Computed values

[r2SCAN] GeOs5Ti4 (#11), face: (3 0 -1): surface energy of the lowest termination of (30−1) = 1.93 J/m², work function of the lowest termination of (30−1) = 4.92 eV